Relaxed structures from a DFT study of P on Te's site next to a vacancy of Zn in ZnTe (F-43m)

They can include metastable forms and reference structures, such as a clean host or a free molecule. Learned potentials proposed many of the starting structures, and made any amorphous part.

A periodic cell (PTe127Zn127, charge -1), relaxed in r2SCAN:
255
Lattice="-12.2286 12.2286 12.2286 12.2286 -12.2286 12.2286 12.2286 12.2286 -12.2286" pbc="T T T"
Zn 12.376 9.318 -9.285
Zn 9.216 12.227 -9.172
Te 13.757 7.695 -7.665
Te 10.752 10.701 -7.665
Te 7.649 7.651 -7.643
Te 7.659 13.753 -7.647
Zn 6.12 6.118 -6.114
Zn 12.246 6.155 -6.145
Zn 9.212 9.19 -6.145
Zn 6.128 12.231 -6.119
Te 7.645 4.588 -4.586
Te 13.756 4.603 -4.599
Te 4.587 7.644 -4.586
Te 10.707 7.651 -4.591
Te 7.659 10.699 -4.598
Te 4.59 13.758 -4.586
Zn 12.231 3.071 -3.067
Zn 18.349 3.058 -3.054
Zn 9.179 6.123 -3.065
Zn 15.292 6.122 -3.062
Zn 6.127 9.174 -3.067
Zn 12.249 9.193 -3.078
Zn 3.06 12.227 -3.059
Zn 9.178 12.235 -3.062
Zn 6.115 15.292 -3.054
Zn 6.117 3.06 -3.046
Zn 3.065 6.108 -3.049
Zn 3.065 18.364 -3.038
Te 1.531 1.505 -1.478
Te 7.638 1.526 -1.526
Te 13.755 1.534 -1.532
Te 19.877 1.528 -1.522
Te 4.582 4.581 -1.525
Te 10.7 4.588 -1.531
Te 16.816 4.586 -1.527
Te 1.53 7.639 -1.524
Te 7.645 7.643 -1.53
Te 13.757 7.647 -1.531
Te 4.59 10.699 -1.532
Te 10.703 10.701 -1.531
Te 7.642 13.76 -1.527
Te 4.584 16.821 -1.522
Te 1.53 19.9 -1.501
Zn 12.221 0.007 0.001
Zn 9.16 3.06 -0.003
Zn 15.288 3.057 -0.001
Zn 0.023 6.091 0.022
Zn 6.116 6.103 -0.003
Zn 12.23 6.118 -0.006
Zn 3.064 9.165 0.001
Zn 9.174 9.173 -0.005
Zn 6.113 12.231 0
Zn 3.051 15.293 0.003
Zn -0.001 18.354 -0.001
Zn 0.148 -0.11 0.147
Zn 6.056 0.087 0.061
Zn 3.145 2.999 0.063
P 1.302 22.702 1.302
Te 7.613 -1.523 1.532
Te 13.754 -1.527 1.53
Te 19.882 -1.526 1.53
Te -1.477 1.505 1.53
Te 10.691 1.528 1.531
Te 16.817 1.528 1.529
Te 1.533 4.555 1.532
Te 7.623 4.567 1.532
Te 13.756 4.585 1.528
Te -1.523 7.638 1.529
Te 4.585 7.634 1.531
Te 10.694 7.638 1.529
Te 1.53 10.698 1.53
Te 7.642 10.7 1.528
Te -1.53 13.757 1.528
Te 4.584 13.761 1.529
Te 1.53 16.826 1.531
Te -1.503 19.898 1.531
Te 4.454 1.397 1.613
Zn 6.028 2.972 2.969
Zn 9.155 6.098 3.046
Zn 12.221 -3.055 3.064
Zn 6.059 -2.995 3.141
Zn 9.138 -0.003 3.054
Zn 15.286 0.002 3.059
Zn 0.061 3.002 3.143
Zn 12.222 3.055 3.053
Zn 18.357 3.052 3.059
Zn -3.049 6.108 3.063
Zn 3.053 6.081 3.054
Zn 15.289 6.112 3.055
Zn 0.001 9.164 3.064
Zn 6.111 9.165 3.053
Zn 12.226 9.17 3.052
Zn -3.059 12.227 3.06
Zn 3.059 12.23 3.059
Zn 9.168 12.232 3.055
Zn 0.002 15.293 3.051
Zn 6.108 15.301 3.059
Zn -3.039 18.363 3.066
Zn 3.055 18.389 3.057
Te 4.454 -1.451 4.458
Te 1.607 1.399 4.459
Te 7.639 -4.581 4.583
Te 13.755 -4.589 4.591
Te 10.692 -1.526 4.586
Te 16.817 -1.528 4.585
Te 7.603 1.516 4.573
Te 13.756 1.534 4.591
Te 4.573 4.546 4.573
Te -1.526 4.582 4.583
Te 10.69 4.579 4.587
Te 16.819 4.585 4.586
Te -4.585 7.643 4.587
Te 1.531 7.634 4.585
Te 7.636 7.633 4.587
Te 13.756 7.641 4.585
Te -1.532 10.698 4.591
Te 4.59 10.699 4.591
Te 10.697 10.699 4.584
Te -4.586 13.758 4.59
Te 1.529 13.761 4.585
Te 7.642 13.763 4.586
Te -1.522 16.821 4.585
Te 4.581 16.831 4.582
Zn 6.028 -0.082 6.029
Zn 2.972 2.973 6.029
Zn 6.117 -6.101 6.118
Zn 12.231 -6.124 6.127
Zn 9.161 -3.059 6.118
Zn 15.288 -3.057 6.114
Zn 3.14 -2.997 6.061
Zn 12.222 -0.004 6.112
Zn 0.06 0.084 6.061
Zn 9.14 3.032 6.09
Zn -3.045 3.06 6.118
Zn 15.291 3.063 6.12
Zn -6.113 6.118 6.12
Zn -0.003 6.104 6.117
Zn 6.088 6.083 6.089
Zn 12.225 6.109 6.11
Zn -3.067 9.174 6.128
Zn 3.052 9.165 6.112
Zn 9.166 9.168 6.109
Zn 15.28 9.174 6.12
Zn -6.119 12.231 6.127
Zn -0.001 12.231 6.114
Zn 6.119 12.234 6.119
Zn 12.23 12.223 6.12
Zn -3.054 15.292 6.115
Zn 3.059 15.3 6.109
Te 7.645 -7.642 7.646
Te 4.582 -4.583 7.641
Te 10.701 -4.588 7.646
Te 1.531 -1.525 7.617
Te 7.622 -1.524 7.623
Te 13.757 -1.529 7.643
Te -1.527 1.526 7.641
Te 4.571 1.516 7.605
Te 10.69 1.53 7.637
Te -4.586 4.589 7.646
Te 1.531 4.566 7.624
Te 7.634 4.577 7.634
Te -1.531 7.644 7.646
Te 4.587 7.634 7.637
Te 10.699 7.642 7.645
Te -7.643 7.651 7.648
Te 1.528 10.699 7.643
Te -1.528 13.759 7.642
Te 4.585 13.762 7.643
Te 13.756 -7.656 7.66
Te 13.757 4.599 7.656
Te -4.599 10.699 7.66
Te 7.656 10.7 7.655
Te -7.648 13.752 7.658
Zn 3.053 -0.004 9.141
Zn 6.089 3.032 9.141
Zn 12.247 -9.203 9.212
Zn 9.181 -6.122 9.18
Zn 6.117 -3.059 9.162
Zn 12.231 -3.063 9.176
Zn 9.155 -0.01 9.155
Zn -0.004 3.061 9.162
Zn 12.225 3.053 9.167
Zn -3.066 6.124 9.18
Zn 3.047 6.098 9.155
Zn 9.162 6.106 9.162
Zn -6.146 9.191 9.212
Zn -0.007 9.174 9.176
Zn 6.11 9.169 9.166
Zn 12.229 9.172 9.18
Zn -9.172 12.227 9.215
Zn -3.064 12.237 9.179
Zn 3.055 12.232 9.169
Zn 9.191 12.237 9.191
Te 10.709 -7.649 10.708
Te 7.646 -4.588 10.701
Te 4.585 -1.526 10.693
Te 10.694 -1.529 10.695
Te 1.53 1.529 10.693
Te 7.637 1.53 10.691
Te 13.756 1.528 10.699
Te -1.532 4.59 10.702
Te 4.587 4.58 10.691
Te 10.699 4.589 10.699
Te 1.528 7.638 10.695
Te 7.646 7.642 10.699
Te -4.592 7.653 10.708
Te -1.533 10.701 10.705
Te 4.585 10.699 10.698
Te 10.727 10.702 10.727
Te -7.668 10.701 10.752
Zn 9.213 -9.203 12.247
Zn 6.128 -6.124 12.232
Zn 3.063 -3.056 12.223
Zn 9.176 -3.063 12.231
Zn 0 0.007 12.223
Zn 6.112 -0.004 12.223
Zn 12.226 -0.004 12.226
Zn -3.068 3.072 12.233
Zn 3.053 3.055 12.223
Zn 9.167 3.053 12.226
Zn -0.007 6.119 12.231
Zn 6.11 6.11 12.226
Zn -6.145 6.155 12.245
Zn 3.052 9.17 12.226
Zn 9.181 9.171 12.228
Zn 6.121 12.223 12.231
Zn -3.08 9.195 12.251
Zn -9.284 9.317 12.38
Te 7.66 -7.657 13.756
Te 4.591 -4.589 13.756
Te 1.53 -1.527 13.755
Te 7.643 -1.529 13.757
Te -1.533 1.534 13.756
Te 4.591 1.534 13.756
Te -4.6 4.604 13.756
Te 1.528 4.586 13.757
Te 7.655 4.599 13.757
Te -1.533 7.649 13.758
Te 4.585 7.642 13.756
Te -7.665 7.694 13.759
Zn 6.114 -3.058 15.288
Zn 3.059 0.002 15.287
Zn -0.002 3.058 15.288
Zn 6.12 3.063 15.29
Zn -3.064 6.124 15.292
Zn 3.055 6.113 15.289
Zn 6.121 9.174 15.28
Te 4.585 -1.528 16.817
Te 1.529 1.528 16.817
Te -1.529 4.587 16.816
Te 4.586 4.586 16.819
Zn -3.055 3.059 18.349
Zn 3.059 3.052 18.356
Te 1.53 -1.526 19.88
Te -1.522 1.529 19.877

A periodic cell (PTe127Zn127, charge -1), relaxed in HSE06:
255
Lattice="-12.2927 12.2927 12.2927 12.2927 -12.2927 12.2927 12.2927 12.2927 -12.2927" pbc="T T T"
Zn 9.32 12.357 -9.294
Te 10.866 10.722 -7.794
Te 7.706 7.702 -7.695
Te 7.712 13.807 -7.695
Te 13.753 7.647 -7.459
Zn 6.166 6.167 -6.16
Zn 9.301 9.248 -6.222
Zn 6.171 12.29 -6.166
Zn 12.216 6.087 -6.016
Te 7.681 4.617 -4.611
Te 13.829 4.577 -4.555
Te 4.616 7.685 -4.615
Te 10.715 7.699 -4.56
Te 7.719 10.748 -4.645
Zn 6.128 3.084 -3.084
Zn 6.167 9.224 -3.1
Zn 3.071 12.299 -3.072
Zn 9.23 12.294 -3.098
Zn 6.137 15.351 -3.11
Zn 12.283 3.044 -3.038
Zn 18.467 3.048 -3.044
Zn 9.188 6.149 -3.046
Zn 15.37 6.127 -3.031
Zn 12.285 9.224 -3.048
Te 4.615 10.755 -1.553
Te 7.677 13.836 -1.552
Te 4.547 16.896 -1.579
Te 13.83 1.515 -1.516
Te 4.596 4.594 -1.533
Te 10.741 4.602 -1.527
Te 16.915 4.591 -1.515
Te 7.658 7.685 -1.518
Te 13.824 7.68 -1.518
Te 10.74 10.766 -1.521
Te 1.541 13.849 -1.531
Zn 2.996 2.993 -0.092
Zn 6.102 0.015 0.003
Zn 12.284 -0.012 0.012
Zn 9.196 3.063 0
Zn 15.376 3.057 0.016
Zn 0.007 6.101 -0.004
Zn 6.118 6.128 0
Zn 12.282 6.139 0.008
Zn 3.07 9.21 -0.018
Zn 9.204 9.22 0.006
Zn 0.013 12.302 0.012
Zn 6.144 12.29 -0.015
Zn 3.046 15.374 0.051
Te -1.407 1.407 1.423
Te 4.544 1.481 1.539
Te 10.736 1.523 1.537
Te 16.919 1.521 1.537
Te 1.533 4.567 1.527
Te 7.649 4.581 1.539
Te 13.825 4.6 1.537
Te -1.521 7.667 1.537
Te 4.589 7.674 1.533
Te 10.737 7.676 1.537
Te 1.546 10.754 1.536
Te 7.665 10.761 1.538
Te -1.523 13.85 1.537
Te 4.603 13.826 1.535
Te -1.48 20.042 1.539
Te 7.626 -1.541 1.558
Te 1.542 16.959 1.558
Zn 18.477 -3.044 3.047
Zn 3.111 -0.276 3.001
Zn -0.065 2.973 2.998
Zn 3.045 6.109 3.047
Zn 0.276 21.475 3.001
Zn 12.299 -3.066 3.086
Zn 9.192 -0.008 3.078
Zn 15.378 -0.004 3.069
Zn 6.091 3.019 3.057
Zn 12.282 3.061 3.066
Zn 18.47 3.056 3.07
Zn -3.055 6.116 3.07
Zn 9.19 6.128 3.062
Zn 15.365 6.144 3.068
Zn 0.004 9.207 3.069
Zn 6.119 9.213 3.063
Zn 12.271 9.225 3.069
Zn -3.061 12.304 3.066
Zn 3.066 12.287 3.086
Zn 9.199 12.3 3.076
Zn 0.008 15.394 3.078
Zn 6.102 15.357 3.094
Zn -3.019 18.495 3.057
Zn 6.072 -2.947 3.226
Zn 2.947 18.513 3.226
Te 1.571 1.427 4.498
Te 7.641 -4.595 4.604
Te 13.827 -4.606 4.617
Te 10.743 -1.537 4.612
Te 16.913 -1.54 4.604
Te 7.678 1.543 4.623
Te 13.825 1.529 4.602
Te -1.514 4.581 4.597
Te 4.591 4.587 4.598
Te 10.749 4.605 4.595
Te 16.908 4.599 4.594
Te 1.54 7.673 4.604
Te 7.653 7.672 4.589
Te 13.822 7.686 4.592
Te -1.529 10.76 4.602
Te 4.606 10.759 4.617
Te 10.738 10.766 4.6
Te 1.538 13.842 4.612
Te 7.671 13.847 4.614
Te -1.543 16.907 4.623
Te 4.596 16.945 4.604
Te 4.646 -1.46 4.834
Zn 15.376 -3.067 6.145
Zn 0.021 -0.021 6.086
Zn 12.288 0.001 6.148
Zn 3.045 2.992 6.071
Zn -3.064 3.064 6.125
Zn 9.218 3.082 6.146
Zn 15.363 3.075 6.13
Zn 0.003 6.122 6.126
Zn 6.126 6.127 6.133
Zn 12.28 6.153 6.124
Zn -3.075 9.222 6.13
Zn 3.068 9.21 6.145
Zn 9.18 9.224 6.12
Zn 0 12.297 6.148
Zn -3.081 15.367 6.146
Zn 6.147 -6.147 6.18
Zn 12.296 -6.15 6.162
Zn 3.078 -3.078 6.247
Zn 9.207 -3.073 6.154
Zn 6.15 12.29 6.162
Zn 3.073 15.379 6.154
Zn 6.206 0.077 6.277
Te 1.545 4.574 7.648
Te 10.717 7.675 7.627
Te 7.685 -7.685 7.696
Te 4.627 -4.627 7.743
Te 10.745 -4.612 7.685
Te 1.519 -1.519 7.726
Te 7.716 -1.536 7.738
Te 13.828 -1.534 7.684
Te -1.52 1.52 7.654
Te 10.76 1.544 7.687
Te 16.899 1.525 7.662
Te 4.594 1.578 7.733
Te -4.611 4.611 7.673
Te 7.676 4.612 7.681
Te 13.825 4.616 7.665
Te -1.525 7.687 7.662
Te 4.608 7.677 7.678
Te -4.615 10.761 7.665
Te 1.534 10.758 7.684
Te 7.69 10.764 7.686
Te -1.544 13.826 7.687
Te 4.612 13.841 7.685
Zn 9.245 -6.174 9.248
Zn 15.37 -6.161 9.211
Zn 12.295 -3.082 9.22
Zn 3.069 0.008 9.245
Zn -0.001 3.063 9.194
Zn 6.144 3.104 9.246
Zn 12.291 3.091 9.22
Zn 3.069 6.126 9.193
Zn -3.058 6.156 9.182
Zn 9.209 6.165 9.209
Zn 15.336 6.214 9.165
Zn -6.213 9.25 9.165
Zn -0.006 9.222 9.22
Zn 6.161 9.216 9.211
Zn 12.13 9.299 9.178
Zn -3.09 12.295 9.219
Zn 3.082 12.291 9.22
Zn 6.166 -3.077 9.262
Zn 9.249 0.01 9.255
Zn 9.295 12.214 9.287
Te 13.827 -4.622 10.75
Te -1.543 4.616 10.741
Te 10.762 4.63 10.749
Te -4.603 7.746 10.714
Te 1.538 7.678 10.739
Te 13.74 7.71 10.652
Te -7.709 10.846 10.652
Te 4.622 10.758 10.749
Te -4.63 13.824 10.749
Te 10.767 -7.718 10.759
Te 7.702 -4.622 10.778
Te 4.613 -1.531 10.775
Te 10.777 -1.537 10.776
Te 1.527 1.553 10.771
Te 7.691 1.552 10.766
Te 4.608 4.635 10.775
Te 7.699 7.697 10.759
Te -1.556 10.752 10.762
Te 10.881 10.847 10.84
Te 7.718 13.819 10.759
Zn -5.843 5.844 11.939
Zn -9.63 9.631 11.934
Zn 9.3 9.297 12.2
Zn 6.17 -6.17 12.314
Zn 3.074 -3.073 12.305
Zn 9.236 -3.083 12.309
Zn -0.006 0.006 12.298
Zn 6.154 0.011 12.301
Zn -3.06 3.061 12.279
Zn 3.073 3.089 12.298
Zn 9.23 3.097 12.292
Zn 0.003 6.149 12.278
Zn 6.165 6.175 12.293
Zn 12.278 6.191 12.295
Zn -3.081 9.247 12.344
Zn 3.083 9.223 12.275
Zn 6.192 12.286 12.289
Zn 9.308 -9.308 12.373
Te 7.709 -7.709 13.826
Te 4.616 -4.616 13.828
Te 1.531 -1.53 13.832
Te 7.693 -1.532 13.83
Te -1.546 1.546 13.835
Te 4.617 1.556 13.83
Te 1.531 4.628 13.831
Te 7.712 4.644 13.832
Te -1.533 7.69 13.827
Te 4.619 7.704 13.826
Te 1.539 10.747 13.828
Te 7.726 10.76 13.82
Te -4.609 4.609 13.855
Te -8.263 8.263 14.143
P -10.077 10.077 14.169
Zn 6.149 -3.072 15.361
Zn 3.068 0.022 15.362
Zn -0.007 3.094 15.369
Zn 6.165 3.103 15.355
Zn -3.064 6.191 15.386
Zn 3.08 6.174 15.355
Te 7.694 -4.615 16.887
Te 4.607 -1.529 16.885
Te 7.688 1.544 16.888
Te 1.527 1.555 16.893
Te -1.554 4.622 16.907
Te 4.621 4.64 16.882
Zn 6.152 -6.152 18.41
Zn 3.031 -3.031 18.42
Zn -0.017 0.017 18.445
Zn 6.14 0.013 18.417
Zn 3.069 3.113 18.413
Zn -3.062 3.062 18.47
Te 4.6 -4.599 19.921
Te 4.618 1.576 19.92
Te 1.518 -1.517 19.963
Te -1.536 1.536 19.994
Te 1.529 4.603 19.979
Zn 2.994 0.163 21.47
Zn 0.079 2.998 21.579
Te 1.446 1.412 23.133

A periodic cell (PTe127Zn127, charge -2, net moment 1 μB), relaxed in HSE06:
255
Lattice="-12.2927 12.2927 12.2927 12.2927 -12.2927 12.2927 12.2927 12.2927 -12.2927" pbc="T T T"
Zn 12.414 9.357 -9.357
Zn 9.283 12.383 -9.283
Te 7.691 7.693 -7.693
Te 13.818 7.701 -7.701
Te 10.775 10.762 -7.736
Te 7.684 13.83 -7.685
Zn 6.158 6.158 -6.158
Zn 12.308 6.163 -6.163
Zn 9.257 9.244 -6.192
Zn 6.154 12.302 -6.154
Te 7.686 4.615 -4.615
Te 13.83 4.611 -4.612
Te 4.613 7.686 -4.615
Te 10.759 7.69 -4.621
Te 7.695 10.755 -4.626
Te 4.608 13.832 -4.609
Zn 6.136 3.079 -3.079
Zn 12.294 3.075 -3.075
Zn 3.077 6.135 -3.079
Zn 15.375 6.141 -3.072
Zn 9.224 6.155 -3.085
Zn 6.156 9.224 -3.087
Zn 12.3 9.225 -3.088
Zn 3.071 12.296 -3.073
Zn 9.223 12.298 -3.087
Zn 6.137 15.377 -3.069
Zn 18.473 3.047 -3.048
Zn 3.048 18.484 -3.036
Te 7.668 1.534 -1.534
Te 13.831 1.537 -1.537
Te 20.011 1.528 -1.528
Te 4.607 4.609 -1.537
Te 10.752 4.61 -1.539
Te 16.911 4.604 -1.537
Te 1.535 7.674 -1.537
Te 7.684 7.684 -1.539
Te 13.83 7.683 -1.54
Te 4.612 10.755 -1.541
Te 10.757 10.758 -1.542
Te 1.535 13.834 -1.536
Te 7.682 13.831 -1.54
Te 4.603 16.913 -1.534
Te 1.53 20.028 -1.518
Te 1.445 1.419 -1.419
Zn 3.009 3.01 -0.09
Zn 6.096 -0.001 0.001
Zn 12.292 0 0
Zn 18.479 -0.001 0.001
Zn 9.206 3.07 -0.006
Zn 15.376 3.071 0.004
Zn 0.001 6.107 0.001
Zn 6.138 6.138 -0.01
Zn 12.291 6.147 -0.002
Zn 3.071 9.21 -0.007
Zn 9.22 9.221 -0.004
Zn -0.001 12.293 0
Zn 6.146 12.294 -0.001
Zn 3.067 15.38 0.007
Zn 0.001 18.489 0.001
Te -1.419 1.419 1.446
Te 7.666 -1.536 1.536
Te 13.831 -1.536 1.536
Te 20.006 -1.531 1.53
Te 4.557 1.518 1.53
Te 10.751 1.535 1.535
Te 16.911 1.536 1.535
Te 1.53 4.58 1.53
Te 7.667 4.597 1.537
Te 13.829 4.61 1.536
Te -1.537 7.674 1.535
Te 4.605 7.677 1.535
Te 10.752 7.681 1.537
Te 1.536 10.754 1.536
Te 7.682 10.756 1.537
Te -1.536 13.834 1.535
Te 4.61 13.832 1.537
Te 1.536 16.919 1.536
Te -1.518 20.029 1.53
P 1.75 -1.751 1.75
Zn 2.935 -0.122 2.935
Zn 18.468 -3.048 3.047
Zn -0.091 3.01 3.009
Zn 6.101 3.036 3.048
Zn 3.048 6.118 3.047
Zn -3.036 18.484 3.048
Zn 6.121 -3.08 3.08
Zn 12.294 -3.074 3.074
Zn 9.205 -0.007 3.067
Zn 15.375 0.007 3.071
Zn 12.289 3.073 3.071
Zn 18.45 3.079 3.077
Zn -3.079 6.135 3.077
Zn 9.206 6.136 3.068
Zn 15.362 6.153 3.08
Zn -0.007 9.21 3.071
Zn 6.14 9.213 3.069
Zn 12.286 9.222 3.082
Zn -3.073 12.296 3.071
Zn 3.074 12.291 3.074
Zn 9.222 12.289 3.083
Zn 0.007 15.38 3.067
Zn 6.151 15.364 3.082
Zn 3.08 18.464 3.08
Te 7.682 -4.612 4.612
Te 13.828 -4.612 4.612
Te 4.592 -1.525 4.592
Te 10.753 -1.537 4.61
Te 16.908 -1.535 4.604
Te 1.53 1.518 4.557
Te 7.672 1.533 4.603
Te 13.83 1.541 4.612
Te -1.537 4.609 4.607
Te 4.6 4.602 4.6
Te 10.753 4.609 4.608
Te 16.899 4.615 4.613
Te -4.615 7.686 4.613
Te 1.535 7.677 4.605
Te 7.678 7.679 4.606
Te 13.827 7.688 4.615
Te -1.541 10.755 4.612
Te 4.612 10.757 4.612
Te 10.756 10.757 4.619
Te -4.609 13.832 4.608
Te 1.537 13.832 4.61
Te 7.688 13.829 4.618
Te -1.534 16.913 4.603
Te 4.612 16.903 4.612
Zn 3.08 -3.08 6.121
Zn 15.372 -3.07 6.14
Zn 0.001 -0.001 6.096
Zn 6.13 -0.016 6.13
Zn 12.291 0.001 6.145
Zn 3.048 3.036 6.101
Zn -3.079 3.079 6.136
Zn 9.208 3.068 6.138
Zn -0.01 6.138 6.138
Zn 6.134 6.135 6.135
Zn 3.069 9.213 6.14
Zn -0.001 12.294 6.146
Zn -3.069 15.377 6.138
Zn 6.157 -6.157 6.157
Zn 12.303 -6.161 6.161
Zn 9.221 -3.083 6.151
Zn 15.361 3.086 6.156
Zn -6.158 6.158 6.158
Zn 12.283 6.154 6.154
Zn -3.087 9.224 6.156
Zn 9.213 9.215 6.157
Zn -6.154 12.302 6.154
Zn 6.161 12.282 6.161
Zn 3.082 15.364 6.151
Te 7.691 -7.691 7.691
Te 13.826 -7.695 7.695
Te 4.612 -4.612 7.682
Te 10.756 -4.618 7.688
Te 1.536 -1.536 7.666
Te 7.681 -1.538 7.681
Te 13.829 -1.537 7.682
Te -1.534 1.534 7.668
Te 4.603 1.533 7.672
Te 10.754 1.54 7.682
Te -4.615 4.615 7.686
Te 1.537 4.597 7.667
Te 7.678 4.607 7.678
Te 13.83 4.625 7.695
Te -7.693 7.693 7.691
Te -1.539 7.684 7.684
Te 4.606 7.679 7.678
Te 10.755 7.685 7.684
Te -4.626 10.755 7.695
Te 1.537 10.756 7.682
Te 7.695 10.759 7.695
Te -7.686 13.83 7.684
Te -1.54 13.831 7.682
Te 4.618 13.829 7.688
Zn 9.245 -6.18 9.245
Zn 6.151 -3.083 9.221
Zn 12.296 -3.083 9.222
Zn 3.067 -0.007 9.205
Zn 9.217 -0.002 9.218
Zn -0.006 3.07 9.206
Zn 6.137 3.069 9.208
Zn 12.287 3.087 9.223
Zn 3.068 6.136 9.206
Zn -3.084 6.155 9.224
Zn 9.214 6.157 9.214
Zn -0.004 9.221 9.22
Zn 6.157 9.215 9.213
Zn -3.087 12.298 9.223
Zn 3.083 12.289 9.222
Zn 12.383 -9.303 9.303
Zn -6.192 9.244 9.256
Zn 12.202 9.283 9.283
Zn 9.303 12.202 9.303
Zn -9.283 12.383 9.283
Te 10.765 -7.718 10.765
Te 7.688 -4.618 10.756
Te 4.609 -1.537 10.753
Te 10.756 -1.539 10.756
Te 1.535 1.535 10.751
Te 7.682 1.54 10.754
Te -1.538 4.61 10.752
Te 4.608 4.609 10.753
Te 10.759 4.624 10.759
Te -4.621 7.689 10.759
Te 1.537 7.681 10.752
Te 7.684 7.685 10.755
Te -7.736 10.762 10.775
Te -1.542 10.757 10.757
Te 4.619 10.758 10.756
Te 10.874 10.847 10.874
Zn 9.283 9.283 12.202
Zn 6.161 -6.161 12.303
Zn 3.074 -3.074 12.294
Zn 9.221 -3.083 12.296
Zn 0 0 12.292
Zn 6.145 0.001 12.291
Zn -3.075 3.075 12.294
Zn 3.071 3.073 12.289
Zn 9.223 3.087 12.287
Zn -0.002 6.147 12.291
Zn -6.163 6.163 12.308
Zn 6.154 6.154 12.283
Zn -3.088 9.225 12.3
Zn 3.082 9.222 12.286
Zn 9.303 -9.303 12.383
Zn -9.357 9.357 12.414
Te 7.695 -7.695 13.826
Te 4.612 -4.612 13.828
Te 1.536 -1.536 13.831
Te 7.682 -1.537 13.829
Te -1.537 1.537 13.831
Te 4.612 1.541 13.83
Te -4.612 4.612 13.83
Te 1.536 4.611 13.83
Te 7.695 4.626 13.83
Te -7.701 7.701 13.818
Te -1.54 7.683 13.83
Te 4.615 7.688 13.827
Zn 6.14 -3.07 15.372
Zn 3.071 0.007 15.375
Zn 0.004 3.071 15.376
Zn 6.156 3.087 15.361
Zn -3.072 6.141 15.375
Zn 3.08 6.153 15.362
Te 4.604 -1.535 16.908
Te 1.535 1.536 16.911
Te -1.537 4.604 16.911
Te 4.613 4.615 16.899
Zn 3.077 3.079 18.45
Zn 3.047 -3.048 18.467
Zn 0.001 -0.001 18.479
Zn -3.048 3.047 18.473
Te 1.53 -1.531 20.006
Te -1.528 1.528 20.011
